Relaxed structures from a DFT study of N on O's site next to a vacancy of Ga in Ga2O3 (C2/m)

They can include metastable forms and reference structures, such as a clean host or a free molecule. Learned potentials proposed many of the starting structures, and made any amorphous part.

A periodic cell (Ga67NO101, charge -1, net moment 1 μB), relaxed in HSE06:
169
Lattice="-3.3507 -4.5598 -11.2842 -1.3888 -12.1593 5.641 -10.8679 6.0797 -5.6454" pbc="T T T"
Ga -13.533 1.535 -15.294
O -13.087 -4.596 -13.508
O -13.039 -1.53 -13.516
O -13.083 1.534 -13.528
Ga -10.154 -3.015 -12.925
Ga -10.141 0.02 -12.914
O -9.17 -1.505 -12.653
O -9.199 -4.552 -12.643
Ga -13.421 -3.063 -12.376
Ga -13.406 -0.005 -12.39
Ga -13.416 -6.105 -12.337
O -11.56 0.011 -11.752
O -11.54 -3.065 -11.681
O -11.522 -6.097 -11.643
O -5.396 -4.567 -11.649
O -13.614 -1.555 -11.002
O -13.582 -7.613 -10.932
O -7.482 -6.051 -10.91
O -13.586 -4.594 -10.949
O -7.459 -3.024 -10.9
Ga -11.738 -1.566 -10.322
Ga -11.767 1.485 -10.28
Ga -11.666 -10.646 -10.246
Ga -11.682 -7.602 -10.239
Ga -5.566 -6.057 -10.243
Ga -11.692 -4.553 -10.225
Ga -5.571 -3.022 -10.239
O -9.753 -7.584 -9.922
O -3.63 -6.077 -9.931
O -9.784 -4.481 -9.888
O -9.919 -1.478 -9.803
Ga -8.749 -9.097 -9.625
Ga -8.818 -6.015 -9.616
Ga -8.806 -2.885 -9.598
O -10 1.461 -9.632
O -12.078 -0.074 -9.219
O -11.965 -12.149 -9.08
O -12.004 -9.125 -9.093
O -5.903 -7.599 -9.087
O -12.01 -6.087 -9.083
O -5.875 -4.557 -9.084
O -12.151 -3.074 -9.091
O -5.884 -1.516 -9.061
O -12.202 3.048 -9.108
Ga -10.319 -0.102 -8.416
O -8.22 -12.133 -7.932
O -8.32 -9.122 -7.847
O -8.339 -6.079 -7.846
O -8.23 -3.042 -7.847
O -8.533 0.047 -7.727
Ga -5.43 -10.662 -7.361
Ga -11.546 -2.948 -7.359
Ga -11.56 -9.109 -7.309
Ga -5.443 -7.614 -7.313
Ga -11.54 -6.043 -7.312
Ga -5.436 -4.563 -7.31
Ga -5.433 -1.518 -7.299
Ga -11.704 2.919 -7.349
O -4.458 -12.201 -7.071
O -4.451 -9.136 -7.068
O -10.471 -1.543 -7.084
O -10.569 -10.612 -6.989
O -10.582 -7.584 -7.021
O -4.455 -6.092 -7.04
O -10.577 -4.514 -7.028
O -4.456 -3.04 -7.016
N -11.348 1.063 -6.97
O -10.623 4.422 -7.039
Ga -8.644 -13.608 -6.655
Ga -8.639 -10.681 -6.66
Ga -8.678 -7.614 -6.682
Ga -8.662 -4.548 -6.717
Ga -2.544 -3.035 -6.72
Ga -8.636 -1.547 -6.647
Ga -8.435 1.491 -6.591
O -6.735 -13.752 -5.997
O -6.715 -10.56 -6.04
O -12.921 -9.123 -6.031
O -6.779 -7.595 -6.011
O -12.886 -6.083 -6.016
O -6.764 -4.573 -5.999
O -12.873 -3.015 -6.011
O -6.754 -1.501 -5.979
O -6.642 1.527 -5.979
O -8.719 -12.143 -5.421
O -8.848 -9.152 -5.257
O -8.832 -6.101 -5.285
O -2.749 -4.557 -5.337
O -8.791 -3.059 -5.263
O -2.696 -1.506 -5.308
O -8.79 2.997 -5.29
O -8.763 0.038 -5.177
Ga -7.037 -12.152 -4.578
Ga -6.93 -9.127 -4.625
Ga -13.058 -7.659 -4.597
Ga -6.939 -6.088 -4.612
Ga -6.915 -3.047 -4.591
Ga -6.856 3.067 -4.572
Ga -6.89 -0.01 -4.526
O -5.036 -15.19 -4.283
O -5.066 -12.147 -4.29
O -5.012 -9.098 -4.259
O -11.151 -7.724 -4.261
O -5.021 -6.078 -4.26
O -11.134 -4.63 -4.275
O -5.012 -3.026 -4.264
O -11.119 -1.573 -4.31
O -4.983 0.015 -4.256
O -11.101 1.563 -4.25
Ga -4.073 -13.659 -3.999
Ga -4.056 -10.64 -4.004
Ga -10.204 -9.336 -3.972
Ga -4.005 -7.589 -3.994
Ga -10.177 -6.191 -3.997
Ga -4.033 -4.553 -3.994
Ga -10.145 -3.105 -3.989
Ga -4.001 -1.513 -3.977
Ga -10.19 -0.009 -4.004
Ga -10.127 3.069 -3.992
O -7.283 -7.608 -3.454
O -7.244 -10.612 -3.42
O -7.279 -4.566 -3.445
O -7.246 -1.537 -3.411
O -7.201 1.551 -3.43
O -3.58 -13.675 -2.231
O -3.596 -10.643 -2.217
O -9.761 -9.205 -2.173
O -3.572 -7.552 -2.203
O -9.728 -6.15 -2.214
O -3.626 -4.539 -2.201
O -9.718 -3.084 -2.208
O -3.618 -1.492 -2.19
O -3.591 1.55 -2.182
Ga -6.716 -10.626 -1.675
Ga -6.845 -7.619 -1.686
Ga -6.856 -4.552 -1.672
Ga -6.818 -1.517 -1.634
O -5.805 -12.173 -1.368
O -5.777 -9.083 -1.369
O -5.887 -6.083 -1.388
O -11.955 -4.649 -1.385
O -5.851 -3.053 -1.351
Ga -3.901 -12.169 -1.053
Ga -3.86 -9.106 -1.077
Ga -10.088 -7.66 -1.065
Ga -4.02 -6.048 -1.118
Ga -10.06 -4.61 -1.059
Ga -3.95 -3.002 -1.035
Ga -3.942 0.042 -1.019
O -1.435 -5.583 -0.594
O -8.164 -7.628 -0.376
O -8.183 -4.578 -0.372
O -2.107 -2.939 -0.341
O -3.957 -7.498 0.321
O -10.217 -6.12 0.347
O -4.037 -4.623 0.339
O -4.054 -10.623 0.362
Ga -2.173 -10.71 1.039
Ga -2.128 -4.491 1
Ga -2.144 -7.732 1.123
O -6.334 -9.079 1.334
O -6.387 -6.056 1.325
Ga -5.358 -7.55 1.613
Ga -5.386 -10.617 1.681
O -2.401 -6.098 2.082
O -2.529 -12.212 2.201
O -2.518 -9.206 2.224
Ga -2.093 -12.255 3.984
Ga -2.07 -9.196 4.013

A periodic cell (Ga67NO101, charge -2), relaxed in HSE06:
169
Lattice="-3.3507 -4.5598 -11.2842 -1.3888 -12.1593 5.641 -10.8679 6.0797 -5.6454" pbc="T T T"
Ga -13.531 1.55 -15.295
Ga -13.452 -1.449 -15.217
O -13.1 -4.611 -13.487
O -13.005 -1.503 -13.46
O -13.088 1.544 -13.525
Ga -10.169 -3.02 -12.915
Ga -10.15 0.017 -12.914
O -9.205 -4.554 -12.632
O -9.182 -1.509 -12.646
Ga -13.422 -3.063 -12.37
Ga -13.406 0.011 -12.361
Ga -13.418 -6.11 -12.329
O -5.404 -4.562 -11.654
O -11.548 -3.073 -11.661
O -11.558 0.03 -11.735
O -11.515 -6.108 -11.64
O -13.61 -1.548 -10.972
O -13.585 -7.61 -10.928
O -7.471 -6.063 -10.917
O -13.591 -4.602 -10.929
O -7.469 -3.028 -10.9
Ga -5.556 -6.071 -10.257
Ga -11.741 -1.555 -10.285
Ga -11.75 1.489 -10.273
Ga -11.663 -10.65 -10.247
Ga -11.669 -7.606 -10.243
Ga -11.697 -4.552 -10.218
Ga -5.581 -3.028 -10.243
O -9.733 -7.597 -9.927
O -3.63 -6.06 -9.915
O -9.785 -4.49 -9.885
O -9.925 -1.477 -9.799
O -9.96 1.444 -9.72
Ga -8.706 -9.103 -9.642
Ga -8.81 -6.02 -9.621
Ga -8.819 -2.884 -9.595
O -12.068 -0.053 -9.188
O -11.957 -12.15 -9.083
O -12.003 -9.123 -9.095
O -5.89 -7.619 -9.119
O -12.004 -6.095 -9.082
O -5.879 -4.566 -9.092
O -12.158 -3.078 -9.077
O -5.891 -1.524 -9.065
O -12.182 3.047 -9.117
Ga -10.31 -0.049 -8.391
O -8.235 -12.141 -7.938
O -8.315 -9.125 -7.854
O -8.23 -3.062 -7.851
O -8.341 -6.083 -7.849
O -8.487 0.014 -7.728
Ga -5.428 -10.657 -7.368
Ga -11.616 2.894 -7.369
Ga -11.56 -9.109 -7.312
Ga -5.445 -7.619 -7.341
Ga -11.552 -6.044 -7.308
Ga -5.441 -4.568 -7.317
Ga -11.557 -2.941 -7.344
Ga -5.452 -1.517 -7.299
O -4.467 -12.202 -7.062
O -10.474 -1.547 -7.091
O -10.567 -10.613 -7.013
O -4.459 -9.133 -7.017
O -10.584 -7.582 -7.024
O -4.457 -6.096 -7.042
O -10.59 -4.516 -7.022
O -4.466 -3.04 -7.021
O -10.617 4.464 -7.044
N -10.906 1.231 -6.883
Ga -8.656 -13.613 -6.655
Ga -8.644 -10.683 -6.665
Ga -8.679 -7.619 -6.686
Ga -8.672 -4.553 -6.715
Ga -2.552 -3.025 -6.722
Ga -8.638 -1.552 -6.666
Ga -8.814 1.443 -6.531
O -11.995 0.558 -6.126
O -6.748 -13.758 -6.001
O -6.722 -10.561 -6.048
O -12.931 -9.104 -6.046
O -6.778 -7.594 -6.025
O -12.904 -6.082 -6.019
O -6.764 -4.582 -6.003
O -6.762 -1.525 -5.973
O -6.778 1.517 -5.959
O -8.725 -12.145 -5.428
O -8.85 -9.144 -5.263
O -8.836 -6.102 -5.288
O -2.747 -4.553 -5.335
O -8.798 -3.08 -5.264
O -2.718 -1.499 -5.312
O -8.807 3.055 -5.242
O -8.805 -0.026 -5.135
Ga -7.056 -12.151 -4.568
Ga -6.937 -9.129 -4.632
Ga -13.063 -7.655 -4.603
Ga -6.94 -6.087 -4.622
Ga -6.921 -3.043 -4.594
Ga -6.903 3.04 -4.599
Ga -6.936 0.009 -4.55
O -5.044 -15.184 -4.287
O -5.084 -12.144 -4.293
O -11.153 -7.721 -4.269
O -5.024 -6.079 -4.26
O -11.143 -4.637 -4.271
O -5.014 -3.036 -4.265
O -11.141 -1.607 -4.278
O -5.013 0.017 -4.261
O -5.025 -9.098 -4.246
Ga -4.084 -13.651 -4.005
Ga -4.073 -10.641 -3.995
Ga -10.199 -9.337 -3.955
Ga -4.016 -7.593 -3.986
Ga -10.179 -6.194 -3.994
Ga -4.03 -4.557 -3.994
Ga -10.142 -3.119 -3.984
Ga -4.028 -1.508 -3.983
Ga -10.246 -0.021 -3.993
O -11.072 1.604 -4.036
O -7.29 -7.606 -3.463
O -7.269 -10.609 -3.428
O -7.279 -4.567 -3.448
O -7.237 -1.54 -3.41
O -7.235 1.546 -3.409
O -3.613 -13.659 -2.233
O -3.607 -10.645 -2.212
O -3.595 -7.565 -2.191
O -9.719 -6.147 -2.216
O -3.61 -4.557 -2.208
O -9.715 -3.092 -2.202
O -3.63 -1.49 -2.2
O -3.608 1.546 -2.186
O -9.821 -9.229 -2.147
Ga -6.857 -7.625 -1.693
Ga -6.854 -4.552 -1.675
Ga -6.863 -10.632 -1.644
Ga -6.811 -1.526 -1.637
O -5.859 -12.15 -1.37
O -5.831 -9.114 -1.369
O -5.893 -6.089 -1.397
O -11.96 -4.641 -1.388
O -5.833 -3.061 -1.354
Ga -3.946 -12.159 -1.051
Ga -3.903 -9.12 -1.068
Ga -10.094 -7.67 -1.069
Ga -4.031 -6.053 -1.113
Ga -10.061 -4.615 -1.055
Ga -3.914 -3.015 -1.049
Ga -3.949 0.036 -1.02
O -2.025 -9.1 -0.359
O -8.174 -7.617 -0.384
O -8.178 -4.572 -0.372
O -2.067 -2.934 -0.384
O -3.979 -7.516 0.326
O -3.996 -4.64 0.317
O -4.078 -10.626 0.363
O -10.214 -6.097 0.351
Ga -2.005 -4.508 0.935
Ga -2.184 -10.709 1.033
Ga -2.159 -7.741 1.132
O -6.366 -9.087 1.329
O -6.378 -6.047 1.313
Ga -5.387 -7.562 1.612
Ga -5.416 -10.619 1.679
O -2.388 -6.1 2.074
O -2.544 -12.208 2.194
O -2.543 -9.217 2.229
Ga -2.102 -12.245 3.977
Ga -2.079 -9.192 4.013

A periodic cell (Ga67NO101, charge -1, net moment 1 μB), relaxed in HSE06:
169
Lattice="-3.3507 -4.5598 -11.2842 -1.3888 -12.1593 5.641 -10.8679 6.0797 -5.6454" pbc="T T T"
Ga -13.535 1.502 -15.281
O -13.092 -4.546 -13.503
O -13.064 -1.524 -13.51
O -13.083 1.509 -13.501
Ga -10.167 0.047 -12.95
Ga -10.167 -3.034 -12.925
O -9.213 -1.495 -12.63
O -9.225 -4.545 -12.506
Ga -13.435 -6.091 -12.395
Ga -13.44 -3.025 -12.362
Ga -13.409 0.001 -12.341
O -11.567 -6.056 -11.714
O -11.508 -0.013 -11.652
O -5.358 -4.495 -11.642
O -11.52 -3.08 -11.612
O -13.595 -7.585 -10.968
O -7.364 -6.079 -11.041
O -13.584 -1.508 -10.966
O -13.656 -4.579 -10.946
O -7.447 -3.048 -10.897
Ga -11.733 -7.633 -10.361
Ga -11.879 -4.534 -10.253
Ga -5.522 -3.053 -10.259
Ga -11.678 -1.502 -10.264
Ga -11.679 1.547 -10.258
Ga -11.686 -10.626 -10.228
Ga -5.665 -6.084 -10.219
O -9.844 -7.638 -9.94
O -3.684 -6.078 -9.916
O -9.748 -1.576 -9.865
O -9.765 1.507 -9.925
Ga -8.749 -9.06 -9.618
Ga -8.794 -0.012 -9.619
Ga -8.595 -2.98 -9.501
O -11.8 -6.069 -9.171
O -12.03 -12.145 -9.077
O -12.082 -9.106 -9.108
O -5.88 -7.625 -9.078
O -5.888 -4.544 -9.072
O -9.962 -4.31 -9.055
O -12.25 -2.973 -9.148
O -5.881 -1.523 -9.092
O -12.005 0.006 -9.096
O -11.989 3.057 -9.111
Ga -10.078 -6.462 -8.536
O -8.341 -12.166 -7.852
O -8.248 -9.141 -7.846
O -8.402 -6.143 -7.798
O -8.054 -2.959 -7.779
O -8.32 0 -7.846
N -10.251 -4.233 -7.708
Ga -11.713 -3.004 -7.403
Ga -5.464 -10.647 -7.32
Ga -11.575 -9.014 -7.338
Ga -5.444 -7.605 -7.312
Ga -5.394 -4.556 -7.318
Ga -5.43 -1.514 -7.306
Ga -11.549 -0.001 -7.315
Ga -11.565 3.033 -7.331
O -10.458 -7.598 -7.089
O -10.585 -1.549 -7.059
O -4.472 -12.169 -7.048
O -10.587 -10.582 -7.036
O -4.47 -9.131 -7.019
O -4.447 -6.093 -7.018
O -4.438 -3.032 -7.03
O -10.556 1.514 -7.037
O -10.568 4.545 -7.011
Ga -8.683 -13.688 -6.691
Ga -8.677 -10.64 -6.71
Ga -8.506 -4.583 -6.683
Ga -2.528 -3.029 -6.7
Ga -8.653 -1.506 -6.662
Ga -8.656 1.526 -6.689
Ga -8.598 -7.655 -6.594
O -6.79 -13.68 -6.027
O -6.783 -10.655 -5.999
O -12.899 -9.127 -6.037
O -6.742 -7.609 -5.97
O -6.711 -4.586 -5.99
O -6.744 -1.485 -5.967
O -6.776 1.522 -5.995
O -12.987 -6.071 -5.907
O -8.845 -12.167 -5.28
O -2.696 -4.571 -5.283
O -8.807 -3.052 -5.306
O -2.727 -1.576 -5.31
O -8.826 -0.008 -5.28
O -8.83 3.035 -5.274
O -8.809 -9.14 -5.25
O -8.787 -6.057 -5.247
Ga -13.07 -7.542 -4.653
Ga -6.953 -12.168 -4.608
Ga -6.933 -9.132 -4.563
Ga -6.912 -6.079 -4.559
Ga -6.919 -3.017 -4.572
Ga -6.926 0.006 -4.585
Ga -6.954 3.048 -4.581
O -11.126 -4.557 -4.439
O -5.015 -15.202 -4.287
O -5.044 -12.174 -4.292
O -5.034 -9.1 -4.269
O -11.146 -7.618 -4.306
O -5.008 -6.078 -4.251
O -5.028 -3.043 -4.284
O -11.147 -1.523 -4.305
O -5.032 0.018 -4.252
O -11.154 1.515 -4.285
Ga -4.043 -13.684 -3.996
Ga -4.107 -10.64 -3.969
Ga -10.181 -9.128 -3.975
Ga -4.014 -7.598 -3.974
Ga -10.194 -6.085 -4.039
Ga -4.026 -4.548 -3.969
Ga -10.176 -3.051 -4.029
Ga -4.039 -1.514 -4.019
Ga -10.178 0.001 -3.996
Ga -10.203 3.053 -4.001
O -7.261 -10.655 -3.422
O -7.282 -7.601 -3.424
O -7.269 -4.546 -3.438
O -7.269 -1.504 -3.414
O -7.275 1.52 -3.415
O -9.737 -3.053 -2.254
O -3.57 -1.516 -2.27
O -3.575 -13.689 -2.24
O -3.609 -10.621 -2.218
O -9.702 -9.121 -2.207
O -3.601 -7.595 -2.192
O -9.747 -6.087 -2.25
O -3.592 -4.541 -2.195
O -3.647 1.506 -2.175
Ga -6.809 -4.552 -1.667
Ga -6.804 -10.662 -1.64
Ga -6.837 -7.595 -1.65
Ga -6.805 -1.512 -1.631
O -5.801 -12.169 -1.374
O -5.86 -9.115 -1.37
O -5.845 -6.079 -1.368
O -11.959 -4.554 -1.399
O -5.839 -3.04 -1.38
Ga -3.822 -12.168 -1.075
Ga -10.058 -7.595 -1.059
Ga -10.071 -4.58 -1.098
Ga -3.962 -9.121 -1.023
Ga -3.926 -6.059 -1.045
Ga -3.918 -2.983 -1.014
Ga -3.916 -0.069 -1.018
O -2.049 -9.117 -0.391
O -8.179 -7.587 -0.36
O -2.026 -6.099 -0.379
O -8.198 -4.571 -0.415
O -1.999 -3.102 -0.378
O -10.228 -6.086 0.343
O -4.137 -10.568 0.372
O -4.097 -7.588 0.365
O -4.082 -4.575 0.36
Ga -2.218 -10.706 0.997
Ga -2.201 -7.613 1.03
Ga -2.196 -4.559 1.018
O -6.44 -9.094 1.389
O -6.419 -6.039 1.378
Ga -5.439 -10.617 1.679
Ga -5.446 -7.568 1.652
O -2.512 -9.147 2.167
O -2.526 -6.092 2.184
O -2.549 -12.159 2.252
Ga -2.105 -9.135 3.949
Ga -2.078 -12.169 3.999

A periodic cell (Ga67NO101, charge -3, net moment 1 μB), relaxed in HSE06:
169
Lattice="-3.3507 -4.5598 -11.2842 -1.3888 -12.1593 5.641 -10.8679 6.0797 -5.6454" pbc="T T T"
Ga -13.535 1.504 -15.281
O -13.077 -4.545 -13.512
O -13.063 -1.524 -13.507
O -13.09 1.507 -13.499
Ga -10.173 -3.028 -12.925
Ga -10.173 0.042 -12.946
O -9.206 -1.494 -12.639
O -9.217 -4.539 -12.522
Ga -13.413 -6.086 -12.392
Ga -13.424 -3.033 -12.351
Ga -13.412 -0.001 -12.336
O -11.556 -6.052 -11.713
O -11.515 -0.005 -11.65
O -5.356 -4.49 -11.643
O -11.518 -3.064 -11.614
O -13.598 -7.604 -10.989
O -7.356 -6.075 -11.043
O -13.63 -4.562 -10.96
O -13.587 -1.5 -10.961
O -7.451 -3.037 -10.898
Ga -11.729 -7.62 -10.333
Ga -5.533 -3.047 -10.255
Ga -11.682 1.542 -10.254
Ga -11.682 -10.62 -10.225
Ga -5.664 -6.083 -10.215
Ga -11.83 -4.539 -10.213
Ga -11.684 -1.511 -10.243
O -3.684 -6.079 -9.918
O -9.759 -1.549 -9.884
O -9.764 1.51 -9.922
O -9.893 -7.562 -9.815
Ga -8.78 -8.982 -9.598
Ga -8.785 -0.011 -9.623
Ga -8.671 -3.019 -9.529
O -11.958 -6.108 -9.179
O -9.978 -4.334 -9.21
O -12.029 -12.144 -9.078
O -12.109 -9.122 -9.097
O -5.871 -7.626 -9.077
O -5.878 -4.544 -9.074
O -12.248 -2.969 -9.122
O -5.854 -1.51 -9.098
O -12.019 0.01 -9.091
O -11.999 3.053 -9.106
Ga -10.244 -6.34 -8.357
O -8.333 -12.162 -7.853
O -8.306 0.004 -7.851
O -8.241 -9.149 -7.841
O -8.377 -6.192 -7.806
O -8.042 -2.951 -7.827
N -10.316 -4.466 -7.713
Ga -11.607 -3.113 -7.396
Ga -5.453 -10.648 -7.323
Ga -11.583 -9.033 -7.334
Ga -5.445 -7.608 -7.308
Ga -5.412 -4.557 -7.313
Ga -5.426 -1.512 -7.31
Ga -11.547 -0.034 -7.315
Ga -11.561 3.019 -7.328
O -4.456 -12.169 -7.053
O -10.568 -1.571 -7.067
O -10.586 -10.593 -7.032
O -4.459 -9.131 -7.023
O -10.483 -7.629 -7.016
O -4.453 -6.091 -7.017
O -4.446 -3.037 -7.025
O -10.557 1.496 -7.04
O -10.572 4.54 -7.011
Ga -8.538 -4.577 -6.787
Ga -8.678 -13.687 -6.687
Ga -8.672 -10.64 -6.707
Ga -2.535 -3.034 -6.694
Ga -8.649 -1.521 -6.688
Ga -8.653 1.521 -6.691
Ga -8.592 -7.653 -6.616
O -12.887 -3.044 -6.053
O -6.78 -13.675 -6.03
O -6.769 -10.656 -6
O -12.908 -9.134 -6.029
O -6.732 -7.622 -5.958
O -6.739 -4.578 -6.002
O -6.741 -1.481 -5.976
O -6.766 1.529 -5.998
O -12.985 -6.08 -5.908
O -8.833 -12.161 -5.283
O -2.706 -4.57 -5.278
O -8.802 -3.038 -5.319
O -2.73 -1.577 -5.305
O -8.818 -0.002 -5.287
O -8.829 3.036 -5.276
O -8.8 -9.147 -5.248
O -8.791 -6.071 -5.245
Ga -6.933 -12.161 -4.613
Ga -6.925 -9.129 -4.564
Ga -13.073 -7.546 -4.649
Ga -6.936 -6.073 -4.573
Ga -6.934 -3.022 -4.591
Ga -6.925 0.007 -4.589
Ga -6.946 3.052 -4.584
O -11.121 -4.557 -4.436
O -5.014 -15.2 -4.29
O -5.021 -12.166 -4.297
O -5.023 -9.104 -4.266
O -11.157 -7.618 -4.273
O -5.023 -6.071 -4.254
O -5.039 -3.039 -4.281
O -11.14 -1.52 -4.311
O -5.027 0.031 -4.257
O -11.153 1.515 -4.289
Ga -4.029 -13.685 -4.001
Ga -4.069 -10.636 -3.979
Ga -10.175 -9.126 -3.98
Ga -4.021 -7.589 -3.974
Ga -10.186 -6.088 -4.04
Ga -4.037 -4.545 -3.966
Ga -10.163 -3.049 -4.04
Ga -4.046 -1.508 -4.018
Ga -10.168 0.004 -4.002
Ga -10.2 3.053 -3.999
O -7.249 -10.653 -3.422
O -7.278 -7.6 -3.42
O -7.273 -4.542 -3.436
O -7.259 -1.504 -3.418
O -7.271 1.525 -3.42
O -9.725 -3.052 -2.263
O -3.576 -1.512 -2.269
O -3.587 -13.698 -2.236
O -3.609 -10.623 -2.218
O -9.701 -9.122 -2.206
O -3.616 -7.578 -2.192
O -9.741 -6.084 -2.245
O -3.605 -4.535 -2.189
O -3.635 1.512 -2.18
Ga -6.815 -4.549 -1.664
Ga -6.791 -10.658 -1.641
Ga -6.83 -7.597 -1.649
Ga -6.802 -1.508 -1.63
O -5.793 -12.169 -1.37
O -5.845 -9.112 -1.367
O -5.848 -6.074 -1.362
O -11.956 -4.558 -1.411
O -5.844 -3.039 -1.351
Ga -3.817 -12.169 -1.082
Ga -10.057 -7.594 -1.058
Ga -10.066 -4.571 -1.095
Ga -3.932 -9.116 -1.037
Ga -3.933 -6.052 -1.035
Ga -3.919 -2.978 -1.007
Ga -3.915 -0.057 -1.012
O -8.173 -7.586 -0.358
O -2.029 -6.095 -0.379
O -8.191 -4.566 -0.401
O -1.999 -3.107 -0.377
O -10.229 -6.091 0.341
O -4.127 -10.562 0.366
O -4.089 -7.582 0.363
O -4.098 -4.554 0.376
Ga -2.209 -10.7 0.985
Ga -2.189 -7.617 1.016
Ga -2.201 -4.561 1.022
O -6.43 -9.074 1.388
O -6.416 -6.004 1.385
Ga -5.43 -10.601 1.674
Ga -5.441 -7.537 1.653
O -2.554 -12.156 2.248
O -2.506 -9.144 2.161
O -2.518 -6.097 2.18
Ga -2.096 -9.132 3.943
Ga -2.079 -12.171 3.994

A periodic cell (Ga67NO101, charge -2), relaxed in HSE06:
169
Lattice="-3.3507 -4.5598 -11.2842 -1.3888 -12.1593 5.641 -10.8679 6.0797 -5.6454" pbc="T T T"
Ga -13.536 1.502 -15.276
O -13.08 -4.546 -13.509
O -13.067 -1.526 -13.503
O -13.093 1.503 -13.494
Ga -10.171 -3.031 -12.922
Ga -10.172 0.039 -12.943
O -9.208 -1.497 -12.635
O -9.218 -4.54 -12.519
Ga -13.413 -6.088 -12.388
Ga -13.426 -3.035 -12.346
Ga -13.415 -0.004 -12.331
O -11.557 -6.053 -11.713
O -5.356 -4.49 -11.641
O -11.518 -3.065 -11.614
O -11.516 -0.009 -11.648
O -13.598 -7.606 -10.985
O -7.352 -6.076 -11.041
O -13.63 -4.562 -10.955
O -13.588 -1.502 -10.956
O -7.451 -3.037 -10.893
Ga -11.728 -7.622 -10.33
Ga -5.531 -3.049 -10.252
Ga -11.681 1.541 -10.251
Ga -11.682 -10.622 -10.221
Ga -5.663 -6.085 -10.211
Ga -11.829 -4.539 -10.21
Ga -11.683 -1.512 -10.24
O -9.767 -10.567 -9.896
O -3.682 -6.081 -9.914
O -9.757 -1.55 -9.881
O -9.763 1.508 -9.919
O -9.893 -7.566 -9.811
Ga -8.781 -8.985 -9.594
Ga -8.786 -0.012 -9.619
Ga -8.67 -3.018 -9.524
O -11.955 -6.108 -9.179
O -9.978 -4.332 -9.208
O -12.027 -12.147 -9.074
O -12.109 -9.126 -9.093
O -5.868 -7.628 -9.074
O -5.875 -4.546 -9.071
O -12.246 -2.969 -9.12
O -5.85 -1.512 -9.095
O -12.014 0.008 -9.088
O -11.995 3.051 -9.102
Ga -10.243 -6.343 -8.353
O -8.337 -12.165 -7.848
O -8.242 -9.154 -7.836
O -8.378 -6.195 -7.801
O -8.042 -2.95 -7.823
O -8.309 0.002 -7.847
N -10.314 -4.466 -7.716
Ga -11.606 -3.115 -7.393
Ga -5.451 -10.65 -7.32
Ga -11.582 -9.036 -7.33
Ga -5.446 -7.61 -7.304
Ga -5.411 -4.559 -7.31
Ga -5.425 -1.514 -7.308
Ga -11.546 -0.037 -7.311
Ga -11.559 3.016 -7.324
O -10.568 -1.573 -7.063
O -4.457 -12.171 -7.048
O -10.587 -10.596 -7.027
O -4.461 -9.133 -7.019
O -10.483 -7.632 -7.012
O -4.455 -6.094 -7.012
O -4.446 -3.039 -7.021
O -10.557 1.493 -7.035
O -10.572 4.538 -7.005
Ga -8.537 -4.578 -6.785
Ga -8.679 -13.689 -6.682
Ga -8.673 -10.643 -6.703
Ga -2.536 -3.036 -6.69
Ga -8.649 -1.522 -6.684
Ga -8.654 1.519 -6.687
Ga -8.593 -7.656 -6.612
O -12.887 -3.044 -6.051
O -6.78 -13.677 -6.029
O -6.769 -10.661 -5.997
O -12.909 -9.138 -6.026
O -6.732 -7.626 -5.955
O -6.74 -4.579 -6
O -6.741 -1.482 -5.974
O -6.767 1.528 -5.996
O -12.988 -6.081 -5.903
O -8.833 -12.165 -5.278
O -2.706 -4.574 -5.273
O -8.801 -3.037 -5.313
O -2.73 -1.581 -5.301
O -8.818 -0.003 -5.282
O -8.828 3.033 -5.269
O -8.8 -9.152 -5.241
O -8.79 -6.074 -5.238
Ga -6.931 -12.163 -4.611
Ga -6.924 -9.131 -4.561
Ga -13.072 -7.547 -4.644
Ga -6.937 -6.075 -4.568
Ga -6.934 -3.024 -4.587
Ga -6.923 0.005 -4.587
Ga -6.945 3.05 -4.582
O -11.12 -4.559 -4.432
O -5.013 -15.202 -4.287
O -5.019 -12.168 -4.294
O -5.022 -9.106 -4.262
O -11.156 -7.62 -4.269
O -5.023 -6.074 -4.251
O -5.039 -3.041 -4.28
O -11.138 -1.522 -4.308
O -5.027 0.03 -4.255
O -11.152 1.513 -4.286
Ga -4.029 -13.687 -3.998
Ga -4.069 -10.638 -3.975
Ga -10.176 -9.127 -3.975
Ga -4.023 -7.591 -3.97
Ga -10.186 -6.09 -4.035
Ga -4.039 -4.547 -3.962
Ga -10.163 -3.051 -4.037
Ga -4.048 -1.51 -4.016
Ga -10.169 0.002 -3.998
Ga -10.202 3.05 -3.995
O -7.246 -10.655 -3.419
O -7.276 -7.603 -3.415
O -7.27 -4.543 -3.432
O -7.255 -1.505 -3.415
O -7.268 1.523 -3.417
O -9.727 -3.053 -2.259
O -3.58 -1.514 -2.267
O -3.589 -13.701 -2.232
O -3.612 -10.625 -2.214
O -9.705 -9.124 -2.201
O -3.619 -7.58 -2.188
O -9.745 -6.086 -2.24
O -3.608 -4.538 -2.186
O -3.639 1.511 -2.176
Ga -6.814 -4.551 -1.661
Ga -6.789 -10.66 -1.637
Ga -6.829 -7.599 -1.645
Ga -6.801 -1.51 -1.626
O -5.795 -12.171 -1.366
O -5.847 -9.114 -1.362
O -5.85 -6.077 -1.357
O -11.956 -4.56 -1.405
O -5.846 -3.041 -1.347
Ga -3.818 -12.172 -1.078
Ga -10.059 -7.595 -1.053
Ga -10.066 -4.572 -1.091
Ga -3.933 -9.118 -1.032
Ga -3.935 -6.054 -1.03
Ga -3.919 -2.981 -1.004
Ga -3.914 -0.06 -1.01
O -8.174 -7.589 -0.356
O -2.029 -6.098 -0.377
O -8.192 -4.569 -0.398
O -1.998 -3.111 -0.376
O -10.229 -6.094 0.348
O -4.127 -10.561 0.372
O -4.089 -7.583 0.369
O -4.098 -4.558 0.381
Ga -2.209 -10.702 0.99
Ga -2.187 -7.619 1.018
Ga -2.201 -4.563 1.025
O -6.43 -9.076 1.391
Ga -5.432 -10.603 1.678
Ga -5.442 -7.539 1.657
O -2.502 -9.145 2.165
O -2.514 -6.099 2.184
O -2.552 -12.157 2.253
Ga -2.093 -9.135 3.947
Ga -2.077 -12.173 3.999
